First-principles data

crystal, symmetry, system, theory, remark, result
monoclinic HfO2, #14, Cu at an interstitial site (Cu_i), HSE06, -, metastable ε(0/1+) − Ev 5.00 eV; metastable donor ionization energy (0/1+) 0.69 eV; metastable acceptor ionization energy (1-/0) 4.71 eV; metastable Ec − ε(1-/0) 0.98 eV
monoclinic ZrO2, #14, Ti replacing Zr paired with Sr replacing Zr (TiZr–SrZr), HSE06, the host may rearrange around Sr_Zr–Ti_Zr(0), metastable acceptor ionization energy (1-/0) 1.69 eV; metastable Ec − ε(1-/0) 3.52 eV
wurtzite GaN, -, Ca replacing Ga paired with Ca replacing Ga (CaGa–CaGa), HSE06, the host may rearrange around Ca_Ga–Ca_Ga(+1), metastable ε(0/1+) − Ev 0.57 eV; metastable donor ionization energy (0/1+) 2.63 eV
α-quartz GeO2, P3121, Si on Ge's site next to a vacancy of O, r²SCAN, Si_Ge–v_O(+2) may not be converged, metastable ε(1+/2+) − Ev 2.28 eV
theta-Al2O3, C2/m, Mg on Al's site next to interstitial H, r²SCAN, -, metastable acceptor ionization energy (1-/0) 5.08 eV; metastable ε(2-/1-) − Ev 3.11 eV
HfZrO4, #7, "Ga replacing Hf (GaHf), ordered alloy", r²SCAN, some electrons of Ga_Hf(-3) may be the host's own; the host may rearrange around Ga_Hf(-3), metastable ε(3-/2-) − Ev 4.42 eV
beta-Ga2O3, -, vacancy on the Ga sublattice paired with N replacing O (VGa–NO), HSE06, N_O–v_Ga can rearrange into a lower defect, metastable ε(2+/3+) − Ev 2.56 eV; metastable Ec − ε(2+/3+) 1.63 eV; metastable acceptor ionization energy (1-/0) 2.91 eV; metastable Ec − ε(1-/0) 1.27 eV; metastable ε(2-/1-) − Ev 2.75 eV; metastable Ec − ε(2-/1-) 1.43 eV
sinoite (Si2N2O), -, C replacing N paired with B replacing Si (CN–BSi), r²SCAN, B_Si–C_N(+2) has rearranged away from the named sites; the host may rearrange around B_Si–C_N(+2); B_Si–C_N can rearrange into a lower defect, metastable ε(1+/2+) − Ev 0.32 eV
low quartz (SiO2), -, C replacing O (CO), PBE0, -, metastable ε(1+/2+) − Ev 2.62 eV; metastable ε(0/1+) − Ev 2.08 eV
bixbyite Sc2O3, -, vacancy on the O sublattice paired with Si replacing Sc (VO–SiSc), HSE06, -, metastable ε(0/1+) − Ev 4.85 eV; metastable donor ionization energy (0/1+) 0.84 eV; metastable acceptor ionization energy (1-/0) 4.66 eV; metastable Ec − ε(1-/0) 1.03 eV; metastable ε(2-/1-) − Ev 5.41 eV; metastable Ec − ε(2-/1-) 0.29 eV
InGaZnO4, #10, "Zn antisite on the Ga site paired with N replacing O (ZnGa–NO), ordered alloy", r²SCAN, the host may rearrange around N_O–Zn_Ga(+2), metastable ε(1+/2+) − Ev 0.73 eV
wurtzite ZnO, P63mc, vacancy of O next to a vacancy of O, HSE06, v_O–v_O(+4) may not be converged, metastable ε(3+/4+) − Ev 1.08 eV; metastable Ec − ε(3+/4+) 1.45 eV